Computed values

Q: What does PET-OMat-S (machine-learned potential) give for ordered In0.25Ga0.75Sb in Pmm2, #25 (remark: without LO-TO splitting)?
A: The highest zone-center phonon frequency is 205 cm-1.

Task: estimate the SevenNet-l3i5 (machine-learned potential) result for intermetallic Pt2Pd3 in I4/mmm, #139 ((110) plane strained biaxially by +1.5%) (remark: without LO-TO splitting).
Answer: highest zone-center phonon frequency 165 cm-1

Q: What does r2SCAN meta-GGA give for the copper tin telluride Cu2SnTe3 in Imm2, #44 (remark: without LO-TO splitting)?
A: The highest zone-center phonon frequency is 185 cm-1.

Q: What does DFT (PBEsol) give for intermetallic BaSrCuZn in R3m, #160 (remark: without LO-TO splitting)?
A: The highest zone-center phonon frequency is 164 cm-1.